Relaxed structures from a DFT study of interstitial Si in Al8SbAs7 (F-43m)

They can include metastable forms and reference structures, such as a clean host or a free molecule. Learned potentials proposed many of the starting structures, and made any amorphous part.

A periodic cell (Al32As28Sb4Si, charge -1, atomic moments summing to 0.4 μB), relaxed in r2SCAN:
65
Lattice="0 11.485 0 -11.485 0 0 0 0 11.485" pbc="T T T"
As -8.658 2.927 -0.001
As -2.817 2.88 0
As -0.018 5.768 0.015
As -8.619 8.63 0.024
As -2.871 8.607 0.013
Sb -11.48 11.484 0.004
Sb -5.765 5.71 0.07
Al -4.1 1.188 1.256
Al -10.135 7.252 1.443
Al -7.169 10.08 1.444
Al -9.985 1.496 1.502
Al -1.41 4.321 1.465
Al -4.255 7.234 1.522
Al -1.487 9.989 1.504
Al -7.316 4.281 1.604
As -6.121 2.021 2.065
As -11.461 2.893 2.891
As -2.82 5.782 2.897
As -8.726 5.872 2.852
As -5.747 8.626 2.887
As -0.032 8.653 2.899
As -8.685 11.434 2.913
As -2.799 11.464 2.922
Si -6.109 3.715 3.636
Al -7.257 1.491 4.23
Al -1.385 1.457 4.336
Al -9.977 4.299 4.266
Al -7.181 7.171 4.322
Al -1.482 7.273 4.281
Al -10.086 10.04 4.344
Al -4.247 9.995 4.265
Al -4.118 4.486 4.552
Sb -5.727 0.036 5.739
As -11.473 0.019 5.775
As -8.633 2.888 5.778
As -2.787 2.87 5.82
Sb -11.483 5.768 5.779
As -8.609 8.63 5.757
As -2.863 8.641 5.783
As -5.719 5.881 5.871
Al -10.055 1.455 7.21
Al -7.156 4.34 7.187
Al -7.233 10.023 7.245
Al -1.412 10.073 7.191
Al -4.245 1.516 7.263
Al -1.466 4.275 7.301
Al -4.3 7.243 7.263
Al -9.968 7.253 7.266
As -8.599 0.04 8.636
As -2.859 0 8.616
As -11.472 2.89 8.639
As -5.744 2.891 8.641
As -8.613 5.741 8.644
As -11.48 8.627 8.632
As -5.765 8.615 8.633
As -2.871 5.767 8.661
Al -1.472 1.5 9.984
Al -4.255 4.256 10.033
Al -7.238 7.224 10.04
Al -9.968 10.004 9.996
Al -4.287 9.98 9.992
Al -7.163 1.455 10.109
Al -10.084 4.328 10.072
Al -1.427 7.189 10.078
As -5.708 11.357 11.356

A periodic cell (Al32As28Sb4Si, charge -1, atomic moments summing to 0.3 μB), relaxed in r2SCAN with forces of up to 0.16 eV/Å left:
65
Lattice="0 11.485 0 -11.485 0 0 0 0 11.485" pbc="T T T"
Sb -0.023 11.389 0.076
Al -9.941 1.502 1.434
Al -4.51 1.578 1.361
Al -1.419 4.292 1.426
Al -9.885 7.065 1.352
Al -7.175 10.063 1.431
Al -7.248 4.26 1.487
Al -4.252 7.239 1.47
Al -2.498 9.63 1.962
Si -0.416 10.519 2.46
As -11.447 2.856 2.82
As -2.848 5.744 2.821
As -8.551 0.044 2.866
As -3.277 0.266 2.907
As -5.787 2.973 2.894
As -8.576 5.696 2.892
As -5.782 8.601 2.853
As -10.989 8.395 3.016
Al -1.285 1.177 4.091
Al -1.51 7.392 4.079
Al -7.219 1.537 4.272
Al -10.023 4.248 4.26
Al -4.229 4.292 4.318
Al -7.167 7.159 4.323
Al -4.332 10.002 4.262
Al -9.909 10.099 4.388
As -2.744 2.788 5.63
As -5.692 5.734 5.728
Sb -0.072 5.795 5.674
As -2.839 8.679 5.716
Sb -5.779 0.016 5.804
As -8.64 2.88 5.772
As -8.524 8.615 5.807
As -11.432 11.463 5.809
Al -4.26 7.188 7.138
Al -10.063 1.437 7.229
Al -4.183 1.533 7.175
Al -1.48 4.202 7.19
Al -7.156 4.313 7.155
Al -9.993 7.216 7.19
Al -1.411 10.058 7.204
Al -7.234 9.996 7.311
As -2.867 0.012 8.604
As -5.717 2.871 8.572
As -8.62 5.725 8.581
As -2.841 5.734 8.57
As -11.468 8.59 8.604
As -5.706 8.602 8.581
As -8.644 0.001 8.655
As -0.021 2.84 8.668
Al -7.21 7.219 9.932
Al -7.176 1.447 10.008
Al -10.052 4.301 10.034
Al -4.245 4.27 9.952
Al -1.407 7.15 10.022
Al -10.004 9.954 10.014
Al -4.346 10.075 9.995
Al -1.533 1.443 10.071
As -2.957 8.575 11.319
As -5.783 0.008 11.437
As -8.581 2.892 11.441
As -8.553 8.602 11.444
As -2.902 2.895 11.482
As -11.469 5.732 11.474
Sb -5.752 5.734 11.469

A periodic cell (Al64As56Sb8Si, charge -1, atomic moments summing to 0.4 μB), relaxed in r2SCAN with forces of up to 0.10 eV/Å left:
129
Lattice="-11.485 0 11.485 0 11.485 11.485 -11.485 11.485 0" pbc="T T T"
As -8.621 8.609 0.019
Sb -11.489 11.482 0.011
As -5.734 2.879 2.864
As -0.005 2.876 2.88
As -8.617 5.742 2.874
As -5.744 8.608 2.873
As -8.616 11.47 2.882
Al -4.307 4.315 4.311
Al -7.175 7.172 4.312
Al -10.061 10.043 4.311
Al -12.919 12.918 4.307
As -2.861 2.881 5.741
As -5.74 5.742 5.746
As -8.618 8.604 5.741
As -2.86 8.603 5.748
As -11.508 11.464 5.731
Sb -5.74 11.475 5.74
Sb -5.741 0.039 5.753
As -8.62 2.876 5.756
As -14.329 8.678 5.762
As -8.694 14.255 5.773
Al -7.173 4.314 7.181
Al -10 7.234 7.244
Al -4.304 7.172 7.178
Al -7.234 9.986 7.234
Al -12.907 10.079 7.182
Al -10.101 12.859 7.171
Al -12.958 15.743 7.235
Al -15.722 13.001 7.255
As -8.62 0.022 8.64
As -11.48 2.874 8.616
As -8.617 5.734 8.62
As -11.48 8.631 8.622
As -5.735 8.607 8.617
As -14.347 11.499 8.631
As -8.605 11.494 8.607
As -2.866 11.459 8.628
As -17.235 14.363 8.632
As -11.472 14.356 8.614
As -14.349 17.228 8.619
As -11.488 20.087 8.628
As -14.258 5.781 8.706
As -17.239 8.705 8.685
Al -7.238 7.235 9.996
Al -9.977 10.017 9.978
Al -7.148 12.922 10.029
Al -12.975 13.006 10.002
Al -15.727 15.736 10.008
Al -10.038 15.809 10.041
Al -10.045 4.296 10.063
Al -12.87 7.191 10.092
Al -4.303 10.039 10.065
Al -15.792 10.102 10.095
Al -18.659 12.923 10.081
Al -12.918 18.655 10.071
Sb -17.219 5.746 11.478
As -11.504 5.717 11.464
As -14.347 8.624 11.484
As -8.615 8.638 11.471
As -17.232 11.491 11.512
Sb -11.48 11.495 11.482
As -5.738 11.487 11.472
As -20.086 14.361 11.508
As -14.359 14.352 11.507
As -8.595 14.36 11.458
As -2.881 14.359 11.478
Sb -17.234 17.223 11.497
As -11.48 17.217 11.488
As -14.367 20.081 11.506
Al -10.142 7.221 12.81
Al -12.92 4.3 12.915
Al -18.666 10.051 12.928
Al -7.168 10.076 12.903
Al -15.801 12.904 12.93
Al -4.31 12.918 12.905
Al -12.923 15.801 12.927
Al -10.065 18.656 12.925
Al -15.725 7.24 12.976
Al -12.982 10.005 12.978
Al -21.476 12.977 12.992
Al -9.979 12.999 12.962
Al -7.236 15.741 12.969
Al -18.717 15.75 13.027
Al -15.75 18.704 13.011
Al -12.984 21.47 12.99
As -8.773 5.81 14.18
As -11.483 8.633 14.344
As -8.61 11.497 14.345
As -14.349 5.738 14.356
As -5.76 8.646 14.356
As -14.347 11.478 14.355
As -2.881 11.492 14.356
As -17.184 14.335 14.367
As -11.484 14.345 14.353
As -14.364 17.207 14.371
As -11.497 20.083 14.372
Al -18.919 18.826 15.636
Al -12.96 7.237 15.728
Al -15.724 9.986 15.735
Al -18.726 12.982 15.74
Al -7.242 12.999 15.729
Al -21.435 15.744 15.722
Al -10.003 15.732 15.736
Al -10.054 10.078 15.788
Al -12.848 12.835 15.794
Al -13.009 18.712 15.758
Al -15.748 21.498 15.752
Al -15.699 15.722 15.875
As -18.254 16.721 16.425
As -11.452 11.449 17.246
As -14.243 14.213 17.214
Sb -22.941 17.229 17.22
Sb -11.498 17.221 17.237
As -8.65 8.701 17.254
Si -16.397 16.946 17.784
Al -18.717 15.788 18.616
Al -12.91 10.04 18.67
Al -10.056 12.917 18.671
Al -15.705 12.957 18.713
Al -13.005 15.724 18.717
Al -21.465 18.73 18.72
Al -18.716 21.527 18.738
Al -15.648 18.858 18.87
As -17.221 14.364 20.062
As -20.082 17.241 20.095
Al -15.725 15.755 21.448
Al -12.977 12.977 21.476
Al -18.718 18.734 21.485
Al -21.479 21.473 21.488

A periodic cell (Al32As28Sb4Si, charge -2), relaxed in r2SCAN with forces of up to 0.25 eV/Å left:
65
Lattice="0 11.485 0 -11.485 0 0 0 0 11.485" pbc="T T T"
As -8.621 2.858 0.017
Si -2.08 7.772 0.393
As -3.789 9.488 0.404
Al -4.277 1.322 1.384
Al -1.433 4.294 1.423
Al -10.069 7.15 1.415
Al -7.075 9.985 1.392
Al -9.99 1.413 1.476
Al -7.183 4.228 1.478
Al -4.137 7.189 1.485
Al -1.49 9.852 1.474
As -5.695 2.811 2.849
As -8.575 11.413 2.844
As -11.472 2.817 2.851
As -8.587 5.716 2.852
As -5.737 8.503 2.916
As -11.394 8.612 2.942
As -2.797 11.46 2.891
As -2.895 5.605 2.964
Al -7.214 1.442 4.206
Al -9.966 4.2 4.206
Al -1.459 7.168 4.207
Al -4.224 9.944 4.213
Al -1.409 1.394 4.326
Al -7.16 7.119 4.329
Al -4.288 4.196 4.36
Al -9.973 10 4.352
As -8.587 2.826 5.713
Sb -11.445 5.686 5.721
As -5.73 5.671 5.729
As -8.556 8.564 5.748
As -2.836 8.564 5.71
Sb -5.718 11.444 5.713
As -11.43 11.459 5.723
As -2.836 2.797 5.756
Al -4.287 7.122 7.114
Al -1.388 10.005 7.108
Al -10.031 1.394 7.151
Al -4.235 1.457 7.208
Al -1.457 4.178 7.199
Al -7.155 4.265 7.154
Al -9.93 7.177 7.194
Al -7.214 9.957 7.21
As -2.851 5.667 8.519
As -11.405 8.584 8.515
As -5.735 8.562 8.54
As -2.821 11.464 8.521
As -11.441 2.823 8.601
As -5.729 2.844 8.588
As -8.58 5.684 8.601
As -8.601 11.464 8.585
Al -1.286 7.033 9.847
Al -4.489 10.239 9.836
Al -1.467 1.439 9.974
Al -7.263 1.5 10.016
Al -4.219 4.221 9.973
Al -7.202 7.197 9.98
Al -9.97 9.954 9.973
Al -10.004 4.238 10.058
As -5.887 0.124 11.413
As -2.848 2.822 11.46
As -11.404 5.638 11.454
Sb -5.684 5.732 11.467
As -8.586 8.574 11.465
Sb -0.015 11.401 11.475

A periodic cell (Al32As28Sb4Si, charge -2), relaxed in r2SCAN with forces of up to 0.11 eV/Å left:
65
Lattice="0 11.485 0 -11.485 0 0 0 0 11.485" pbc="T T T"
Sb -11.473 0.047 0.031
Sb -5.743 5.743 0.021
As -8.545 8.722 0.023
As -2.898 8.69 0.03
As -5.71 11.477 0.036
As -2.881 2.834 0.093
Si -10.7 5.365 0.833
Al -1.317 4.35 1.448
Al -4.316 1.423 1.465
Al -7.284 4.26 1.504
Al -4.237 7.238 1.509
Al -1.49 10.049 1.525
Al -7.135 10.101 1.477
Al -9.968 1.516 1.554
Al -9.921 7.391 1.57
As -8.586 0.013 2.927
As -2.877 0.022 2.918
As -5.735 2.898 2.881
As -2.839 5.758 2.873
As -5.734 8.624 2.903
As -11.483 8.713 2.944
As -0.041 2.769 2.975
As -8.541 5.781 2.975
Al -10.006 4.246 4.235
Al -7.231 1.547 4.285
Al -4.285 4.327 4.318
Al -1.48 7.25 4.263
Al -4.248 10.012 4.269
Al -1.425 1.388 4.401
Al -7.143 7.177 4.373
Al -10.044 10.094 4.371
As -5.762 5.73 5.747
Sb -5.736 0.035 5.769
As -8.625 2.895 5.788
As -2.846 2.9 5.778
Sb -11.479 5.745 5.765
As -8.606 8.626 5.774
As -2.872 8.641 5.755
As -11.472 11.472 5.804
Al -4.412 7.22 7.102
Al -10.057 1.423 7.204
Al -7.189 4.326 7.231
Al -1.441 10.089 7.194
Al -4.246 1.543 7.269
Al -1.482 4.288 7.326
Al -9.996 7.244 7.274
Al -7.24 10.015 7.257
As -3.037 5.815 8.474
As -8.588 0.023 8.629
As -2.877 0.024 8.636
As -11.43 2.854 8.636
As -5.752 8.646 8.631
As -11.467 8.708 8.602
As -5.735 2.896 8.668
As -8.635 5.754 8.672
Al -1.634 7.39 9.854
Al -1.499 1.531 10.017
Al -4.181 4.276 10.033
Al -7.24 7.254 10.023
Al -9.975 10.05 10.022
Al -7.125 1.393 10.096
Al -4.315 10.085 10.078
Al -10.075 4.36 10.194
As -0.914 5.357 10.609
As -8.558 2.792 11.471

A periodic cell (Al32As28Sb4Si, charge -2), relaxed in r2SCAN with forces of up to 0.23 eV/Å left:
65
Lattice="0 11.485 0 -11.485 0 0 0 0 11.485" pbc="T T T"
Sb -11.475 0.012 0.015
As -8.65 2.936 0.006
As -11.481 5.788 0.006
As -8.602 8.64 0.048
As -2.858 8.616 0
Sb -5.748 5.715 0.066
Al -4.107 1.243 1.226
Al -9.973 1.504 1.517
Al -1.381 4.342 1.457
Al -10.111 7.246 1.464
Al -4.246 7.246 1.51
Al -1.482 10.001 1.506
Al -7.153 10.135 1.476
Al -7.236 4.243 1.614
As -6.154 1.952 1.983
As -11.467 2.895 2.899
As -8.704 5.824 2.853
As -2.787 5.811 2.878
As -5.739 8.63 2.89
As -0.022 8.66 2.9
As -2.81 11.482 2.901
As -8.672 11.48 2.957
Si -6.153 3.661 3.696
Al -1.388 1.447 4.343
Al -7.241 1.596 4.27
Al -9.966 4.27 4.296
Al -7.175 7.15 4.314
Al -1.467 7.285 4.287
Al -4.253 10.017 4.264
Al -10.087 10.058 4.343
Al -4.124 4.455 4.435
Sb -5.742 0.049 5.73
As -8.612 8.632 5.749
As -0.003 0.002 5.792
As -2.795 2.884 5.796
Sb -11.477 5.771 5.776
As -5.728 5.821 5.831
As -2.875 8.637 5.778
As -8.721 2.835 5.858
Al -4.244 1.512 7.243
Al -7.18 4.299 7.166
Al -4.33 7.217 7.229
Al -7.236 10.036 7.235
Al -1.429 10.062 7.197
Al -10.119 1.446 7.266
Al -1.473 4.278 7.285
Al -9.966 7.252 7.264
As -2.861 0.002 8.622
As -5.734 2.881 8.639
As -8.61 5.744 8.645
As -2.875 5.777 8.642
As -11.473 8.632 8.637
As -5.775 8.599 8.609
As -8.607 0.039 8.652
As -0.029 2.899 8.665
Al -1.481 1.499 10.005
Al -4.25 4.264 10.024
Al -7.233 7.224 10.049
Al -9.963 10.003 10.02
Al -4.291 9.957 9.969
Al -7.145 1.457 10.14
Al -10.085 4.325 10.07
Al -1.424 7.186 10.07
As -5.689 11.335 11.344
As -2.796 2.912 11.483

A periodic cell (Al32As28Sb4Si, charge -1, atomic moments summing to 0.5 μB), relaxed in r2SCAN:
65
Lattice="0 11.485 0 -11.485 0 0 0 0 11.485" pbc="T T T"
As -5.705 0.015 0.015
Sb -0.074 0.087 0.018
As -2.896 2.879 0.021
As -0.053 5.747 0.014
Sb -5.769 5.756 0.005
As -2.893 8.619 0.021
As -8.674 2.971 0.075
As -8.55 8.399 0.175
Al -7.265 10.137 1.378
Al -4.31 1.435 1.464
Al -7.245 4.283 1.548
Al -1.495 4.336 1.457
Al -10.112 7.1 1.512
Al -4.309 7.272 1.518
Al -1.506 9.966 1.515
Al -10.089 1.598 1.554
As -8.68 0.052 2.867
As -5.767 2.848 2.905
As -0.088 2.947 2.948
As -8.637 5.732 2.931
As -2.936 5.758 2.891
As -0.025 8.612 2.893
As -5.803 8.678 2.86
As -2.898 11.482 2.9
Al -7.259 1.453 4.298
Al -1.505 1.452 4.336
Al -10.043 4.289 4.297
Al -4.359 4.311 4.335
Al -7.193 7.196 4.288
Al -1.539 7.241 4.265
Al -4.342 10.018 4.294
Al -10.082 10.078 4.295
As -0.046 0.023 5.732
As -8.636 2.904 5.722
As -8.684 8.583 5.652
As -2.916 8.634 5.737
As -2.959 2.856 5.774
As -5.78 5.762 5.758
Sb -0.041 5.778 5.787
Sb -5.925 11.36 5.884
Al -10.161 1.556 7.11
Al -4.383 1.474 7.248
Al -7.199 4.294 7.193
Al -1.567 4.267 7.234
Al -4.311 7.175 7.184
Al -1.495 10.082 7.158
Al -10.001 7.306 7.274
Al -7.477 9.745 7.44
As -8.613 0.274 8.481
As -2.912 0.033 8.593
As -0.047 2.932 8.616
As -8.65 5.718 8.591
As -2.912 5.746 8.634
As -0.141 8.632 8.601
As -5.801 2.879 8.672
As -5.671 8.598 8.66
Al -9.381 9.246 9.344
Al -7.268 7.239 9.927
Al -1.548 1.544 9.95
Al -4.282 4.249 10.013
Al -10.08 4.344 10.068
Al -1.483 7.177 10.068
Al -4.284 10.073 10.069
Al -7.253 1.467 10.198
Si -9.144 11.161 10.809

A periodic cell (Al64As56Sb8Si, charge +2), relaxed in r2SCAN:
129
Lattice="-11.485 0 11.485 0 11.485 11.485 -11.485 11.485 0" pbc="T T T"
As -2.87 2.867 0.002
Sb -5.742 5.738 0.003
As -8.616 8.613 0.001
As -5.738 2.873 2.866
As -8.61 5.745 2.866
As -2.876 5.736 2.865
As -5.747 8.607 2.866
Al -4.313 4.31 4.301
Al -7.174 7.172 4.301
Al -10.053 10.051 4.31
Al -12.918 12.916 4.31
As -2.873 2.871 5.725
As -5.744 5.741 5.731
As -8.613 8.611 5.726
As -11.485 11.484 5.732
As -14.354 8.618 5.773
As -8.62 14.353 5.776
Al -7.174 4.31 7.151
Al -9.996 7.246 7.221
Al -4.314 7.17 7.151
Al -7.247 9.994 7.221
Al -12.903 10.066 7.183
Al -10.068 12.902 7.185
Al -15.724 12.974 7.221
Al -12.977 15.722 7.221
As -5.75 2.871 8.6
As -14.35 5.742 8.627
As -8.612 5.735 8.601
As -2.874 5.749 8.602
As -17.226 8.617 8.628
As -11.494 8.606 8.61
As -5.737 8.608 8.602
As -14.364 11.476 8.61
As -8.606 11.491 8.61
As -5.744 14.348 8.628
As -11.478 14.364 8.61
As -8.62 17.224 8.629
Al -10.087 4.326 10.012
Al -7.295 7.291 9.962
Al -10.006 10.005 9.967
Al -4.328 10.079 10.019
Al -18.642 12.88 10.013
Al -12.963 12.961 9.967
Al -15.679 15.676 9.959
Al -12.888 18.641 10.019
Al -12.915 7.178 10.06
Al -15.79 10.053 10.06
Al -7.179 12.914 10.06
Al -10.054 15.788 10.061
As -8.692 2.79 11.386
Sb -5.745 5.737 11.428
As -2.806 8.676 11.398
As -11.486 5.732 11.485
As -14.357 8.611 11.479
As -8.635 8.636 11.489
As -17.236 11.482 11.487
Sb -11.485 11.483 11.485
As -5.735 11.485 11.485
As -14.334 14.335 11.485
As -8.613 14.354 11.48
As -11.484 17.233 11.487
Al -12.928 4.31 12.916
Al -10.077 7.196 12.889
Al -18.659 10.04 12.917
Al -7.196 10.079 12.894
Al -15.77 12.893 12.887
Al -4.312 12.926 12.917
Al -18.856 15.607 12.862
Al -12.891 15.77 12.893
Al -10.043 18.657 12.918
Al -15.624 18.837 12.885
Al -15.735 7.233 12.973
Al -12.981 9.987 12.969
Al -21.506 12.948 12.986
Al -9.989 12.979 12.969
Al -7.236 15.732 12.975
Al -12.958 21.496 12.987
Si -17.23 17.185 14.192
As -11.489 2.871 14.347
As -8.607 5.743 14.347
As -5.748 8.611 14.349
As -20.096 11.481 14.349
As -2.873 11.488 14.348
As -17.223 14.367 14.346
As -14.363 17.217 14.35
As -11.483 20.094 14.35
As -11.483 8.612 14.357
As -14.357 11.485 14.357
As -8.615 11.482 14.359
As -11.485 14.353 14.359
Al -12.991 7.233 15.723
Al -15.735 9.977 15.724
Al -7.234 12.988 15.724
Al -9.98 15.734 15.725
Al -10.066 10.064 15.783
Al -12.899 12.897 15.781
Al -18.76 12.977 15.758
Al -21.482 15.696 15.755
Al -12.975 18.755 15.758
Al -15.701 21.482 15.754
Al -15.739 15.746 15.913
Al -18.694 18.701 15.892
Sb -11.483 5.751 17.214
As -14.352 8.615 17.229
As -8.649 8.645 17.249
Sb -17.22 11.488 17.212
As -11.484 11.481 17.224
Sb -5.752 11.481 17.217
As -8.619 14.349 17.229
Sb -11.489 17.218 17.216
As -14.312 14.308 17.259
As -17.225 17.224 17.287
Al -12.916 10.05 18.651
Al -10.054 12.912 18.65
Al -15.747 12.968 18.735
Al -12.972 15.743 18.735
Al -18.676 15.777 18.705
Al -21.48 18.706 18.73
Al -15.776 18.676 18.703
Al -18.709 21.476 18.73
As -11.485 8.611 20.084
As -14.355 11.48 20.086
As -8.617 11.479 20.083
As -11.486 14.348 20.085
Al -12.988 12.983 21.468
Al -15.735 15.733 21.486
Al -18.717 18.716 21.488
Al -21.47 21.464 21.466
Sb -11.489 11.479 22.942

A periodic cell (Al64As56Sb8Si, charge +4), relaxed in r2SCAN:
129
Lattice="-11.485 0 11.485 0 11.485 11.485 -11.485 11.485 0" pbc="T T T"
As -2.89 2.895 0.014
As -8.59 8.594 0.015
Al -4.31 4.308 4.29
Al -7.173 7.172 4.292
Al -10.091 10.048 4.33
Al -12.919 12.877 4.331
Sb -5.745 0.037 5.723
As -8.573 2.913 5.683
As -2.863 2.875 5.71
Sb -11.453 5.741 5.722
As -5.73 5.75 5.72
As -14.357 8.616 5.743
As -8.607 8.621 5.71
As -11.484 11.484 5.753
As -8.606 14.361 5.767
Al -7.155 4.33 7.143
Al -4.305 7.178 7.156
Al -9.999 7.268 7.22
Al -7.245 9.999 7.224
Al -12.921 10.05 7.171
Al -10.052 12.917 7.182
Al -15.702 12.972 7.223
Al -12.971 15.721 7.225
As -8.594 0.025 8.567
As -5.724 2.902 8.584
As -14.369 5.758 8.623
As -8.584 5.762 8.584
As -2.863 5.75 8.584
As -17.217 8.604 8.625
As -11.486 8.625 8.602
As -5.733 8.621 8.585
As -0.02 8.617 8.596
As -14.346 11.483 8.605
As -8.609 11.493 8.598
As -11.476 14.359 8.6
As -5.755 14.352 8.603
As -8.618 17.215 8.606
Al -10.053 1.435 9.939
Al -10.081 4.48 10.03
Al -12.922 7.21 10.028
Al -7.233 7.278 9.979
Al -15.762 10.048 10.03
Al -9.987 10.006 9.972
Al -4.337 10.057 10.041
Al -18.491 12.889 10.031
Al -7.184 12.917 10.04
Al -12.966 12.984 9.974
Al -15.691 15.736 9.98
Al -10.055 15.786 10.042
Al -12.914 18.631 10.042
Sb -5.746 5.739 11.43
As -2.895 8.59 11.441
Sb -17.225 5.741 11.482
As -11.508 5.786 11.494
As -14.353 8.617 11.47
As -8.612 8.631 11.471
As -17.186 11.463 11.496
Sb -11.483 11.488 11.463
As -5.751 11.484 11.465
As -20.155 14.297 11.507
As -14.342 14.358 11.475
As -8.613 14.356 11.458
As -11.486 17.22 11.469
Sb -11.532 22.921 11.571
Al -12.923 4.328 12.892
Al -10.043 7.217 12.9
Al -18.639 10.044 12.896
Al -7.176 10.059 12.899
Al -15.755 12.926 12.904
Al -4.344 12.909 12.896
Al -9.99 12.983 12.946
Al -12.914 15.796 12.902
Al -10.06 18.627 12.899
Al -15.728 7.239 12.959
Al -12.97 9.999 12.954
Al -7.243 15.725 12.953
Al -15.754 18.705 12.985
Si -21.511 12.944 13.059
Al -18.624 15.834 13.075
Al -13.126 21.332 13.092
As -14.348 5.735 14.346
As -8.633 5.766 14.349
As -17.231 8.618 14.348
As -11.482 8.62 14.336
As -5.757 8.617 14.34
As -20.114 11.512 14.343
As -14.35 11.487 14.337
As -8.617 11.485 14.324
As -22.942 14.342 14.345
As -17.207 14.341 14.348
As -11.488 14.356 14.326
As -5.731 14.364 14.331
As -14.356 17.219 14.341
As -8.603 17.238 14.332
As -2.892 11.504 14.352
As -11.469 20.08 14.35
Al -12.972 7.244 15.711
Al -15.722 9.995 15.713
Al -10.046 10.057 15.744
Al -12.915 12.926 15.745
Al -7.233 12.977 15.672
Al -9.994 15.74 15.673
Al -13 18.71 15.736
Al -15.749 21.456 15.734
Al -18.715 13.024 15.755
Al -21.428 15.738 15.756
Al -15.795 15.815 15.786
Al -18.643 18.663 15.787
Sb -11.498 5.733 17.202
As -14.353 8.613 17.212
As -8.648 8.597 17.193
Sb -17.235 11.472 17.2
As -11.504 11.467 17.176
As -14.375 14.326 17.193
As -17.228 17.23 17.217
Al -10.036 12.936 18.44
Al -12.922 10.049 18.628
Al -13.1 15.833 18.598
Al -15.799 18.661 18.636
Al -18.626 21.356 18.597
Al -15.761 12.981 18.709
Al -18.649 15.807 18.66
Al -21.474 18.693 18.712
As -14.352 11.467 20.081
As -11.46 14.378 20.05
Al -13.086 13.011 21.469
Al -15.762 15.736 21.453
Al -18.718 18.691 21.457
Al -21.445 21.366 21.47

A periodic cell (Al64As56Sb8Si), relaxed in r2SCAN:
129
Lattice="-11.485 0 11.485 0 11.485 11.485 -11.485 11.485 0" pbc="T T T"
As -8.539 8.615 0.09
As -2.923 5.74 2.843
As -0.053 2.901 2.899
As -8.605 5.757 2.857
As -11.473 8.621 2.888
As -8.641 11.521 2.9
Al -4.329 4.306 4.306
Al -7.173 7.191 4.303
Al -10.044 10.066 4.332
Al -12.939 12.916 4.321
As -2.923 2.84 5.74
Sb -11.479 5.739 5.739
As -5.76 5.742 5.738
Sb -0.05 5.717 5.716
As -14.344 8.619 5.722
As -8.611 8.616 5.743
As -2.887 8.606 5.73
As -11.49 11.489 5.745
As -8.622 14.359 5.736
As -8.603 2.864 5.752
Al -7.173 4.308 7.188
Al -9.993 7.24 7.237
Al -4.319 7.169 7.165
Al -7.233 9.998 7.236
Al -12.915 10.05 7.169
Al -15.793 12.942 7.234
Al -10.055 12.922 7.171
Al -13.013 15.708 7.222
As -8.549 0.104 8.615
As -11.475 2.892 8.62
As -8.613 5.745 8.614
As -2.886 5.736 8.604
As -17.073 8.598 8.604
As -11.492 8.613 8.614
As -5.736 8.614 8.61
As -0.12 8.572 8.563
As -14.341 11.494 8.595
As -8.618 11.49 8.61
As -2.88 11.481 8.601
As -17.239 14.357 8.634
As -11.492 14.355 8.602
As -8.644 17.156 8.561
Al -12.917 7.17 10.05
Al -7.235 7.241 9.993
Al -9.995 9.994 9.99
Al -7.176 12.92 10.041
Al -12.977 12.984 9.984
Al -15.732 15.73 9.988
Al -10.047 15.767 10.039
Al -10.046 4.335 10.064
Al -15.716 10.057 10.055
Al -4.317 10.057 10.051
Al -12.944 18.631 10.054
Al -18.619 12.953 10.172
Si -20.547 11.046 11.032
As -8.642 2.902 11.519
As -11.492 5.746 11.488
Sb -5.748 5.734 11.484
As -14.342 8.597 11.493
As -8.62 8.612 11.488
As -2.879 8.604 11.475
As -17.122 11.498 11.496
Sb -11.495 11.485 11.484
As -5.755 11.482 11.479
Sb -0.05 11.47 11.461
As -8.613 14.348 11.48
As -14.333 14.376 11.49
As -2.884 14.358 11.486
As -11.474 17.225 11.466
Al -12.941 4.324 12.915
Al -15.787 7.235 12.945
Al -10.057 7.173 12.919
Al -7.177 10.045 12.916
Al -18.617 10.173 12.95
Al -15.737 12.938 12.936
Al -4.323 12.912 12.911
Al -7.226 15.746 12.95
Al -12.901 15.806 12.917
Al -10.098 18.651 12.937
Al -12.979 9.985 12.984
Al -21.549 13.011 13.011
Al -9.993 12.979 12.976
Al -18.721 15.741 13
Al -15.737 18.714 12.978
Al -12.994 21.435 12.999
As -8.613 11.482 14.345
As -8.624 5.739 14.356
As -17.238 8.636 14.353
As -11.494 8.602 14.353
As -5.74 8.61 14.351
As -14.333 11.493 14.373
As -2.884 11.485 14.356
As -17.207 14.356 14.354
As -11.484 14.359 14.359
As -5.75 14.351 14.351
As -14.352 17.22 14.353
Al -13.012 7.222 15.707
Al -15.731 9.992 15.725
Al -7.224 12.949 15.747
Al -18.718 13.001 15.739
Al -21.492 15.736 15.734
Al -9.979 15.734 15.729
Al -12.977 18.715 15.729
Al -10.05 10.042 15.76
Al -12.9 12.918 15.805
Al -15.793 15.798 15.796
Al -18.653 18.642 15.765
Al -15.772 21.493 15.76
As -8.651 8.559 17.144
Sb -17.228 11.489 17.217
As -11.471 11.468 17.225
As -14.351 14.354 17.216
As -17.222 17.227 17.224
Sb -17.34 22.882 17.315
Al -12.95 10.06 18.625
Al -10.1 12.95 18.644
Al -18.652 15.77 18.64
Al -15.735 18.634 18.631
Al -15.737 12.985 18.712
Al -12.979 15.729 18.714
Al -21.501 18.683 18.681
Al -18.821 21.238 18.837
As -17.225 14.357 20.094
As -14.344 17.21 20.101
Al -20.823 20.645 20.645
Al -18.794 18.816 21.262
Al -12.998 13.005 21.432
Al -15.765 15.759 21.489
Sb -17.325 17.303 22.89
